According to DFT (PBEsol), CoNiPt₂ [Pmmm, orthorhombic] (periodic 2/2 multilayer) has a volume of 12.9 Å3/atom.